First-principles data

At the r2SCAN+rVV10 level, the 121Sb Mössbauer spectrum of Tl3HfSb3Se8 (space group R-3m, no. 166) shows an isomer shift against InSb (Sb) of -7.72 mm/s, a quadrupole coupling (Sb) of -1.18 mm/s, a field gradient Vzz (Sb) of 2.68 ×10²¹ V/m² and a field gradient's asymmetry (Sb) of 0.69.
According to r²SCAN, LaPtZn (space group P-6m2, no. 187) has a mean Bader charge (La) of 1.57 e, a mean Bader charge (Pt) of -1.49 e and a mean Bader charge (Zn) of -0.09 e.